Within GGA-PBEsol, Mn₃Co₂ [C2/m] (remark: not the ground state; doubtful) is found to have a lowest optical-branch frequency at the BZ center (negative for an imaginary mode) of 37.72 cm-1. Within GGA-PBEsol, ZnHgMg₂Se₄ [R3m] is found to have a lowest optical-branch frequency at the BZ center (negative for an imaginary mode) of 22.95 cm-1. NiCo₃Ca₂Si₄ [C222] was studied in PET-OMat-S (machine-learned potential), where its lowest optical-branch frequency at the BZ center (negative for an imaginary mode) equals 144.1 cm-1. Within GGA-PBEsol, CuBiO2 [P63/mmc] is found to have a lowest optical-branch frequency at the BZ center (negative for an imaginary mode) of 19.73 cm-1, an E_onset (α = 10 μm⁻¹) of 2.044 eV, a reflectance at 589 nm of 30.05 %, an optical constant n at 589 nm of 3.312, an absorption index k at 589 nm of 0.588 and an optical constant n at 193 nm of 1.373.